Simulation summary

The (100) surface plane of Ca-Mg-Al compound Ca6Mg5Al (space group Immm, orthorhombic) (8.2 Å slab) was studied in DFT-PBEsol, where its calculated band-gap energy equals 0.00 eV.
Within DFT-r2SCAN, the Mg-Mo-Ni-Rh compound MgMo2Ni2Rh (space group I4mm, tetragonal) is found to have a calculated band-gap energy of 0.00 eV.
Within DFT-HSE06, Pb2Sn2SeTe3 (space group R-3m, rhombohedral) is found to have a calculated band-gap energy of 0.42 eV.
Within HSE12, Zr2Sn2S7Se (space group Pm, monoclinic) is found to have a calculated band-gap energy of 1.17 eV.
MoGaO4 (space group I41md) was studied in DFT-HSE06, where its calculated band-gap energy equals 2.02 eV.
Within HISS, the (0001) surface plane of Mg-Pd-Sn compound MgPd4Sn2 (space group R-3m, rhombohedral) (14.5 Å slab) is found to have a calculated band-gap energy of 0.00 eV.
A film, in (010) orientation, of LuYO4 (lutetium yttrium oxide) (film thickness ~7 Å, plane indexed on the ordered lattice) was studied in HSE12, where its calculated band-gap energy equals 4.45 eV.
Within optPBE-vdW, YTe2 (yttrium telluride) (space group P4/nmm, tetragonal) is found to have a calculated band-gap energy of 0.00 eV.
Within DFT-HSE06, the (010) surface plane of TaMoN (tantalum molybdenum nitride) (space group Cm, monoclinic) (4.4 Å slab) is found to have a calculated band-gap energy of 0.00 eV.
the Hf-Ta-Rh-Zn compound HfTa2Rh3Zn6 (space group Cmm2, orthorhombic) was studied in DFT (LDA), where its calculated band-gap energy equals 0.00 eV.
TiSnSe4 (titanium tin selenide) (space group P2/c, monoclinic) was studied in HSE06+D3, where its calculated band-gap energy equals 0.74 eV.
The (010) surface plane of Y-Rh-Sn compound Y2RhSn (space group P21/m, monoclinic) (7.7 Å slab) was studied in DFT-HSE06, where its calculated band-gap energy equals 0.00 eV.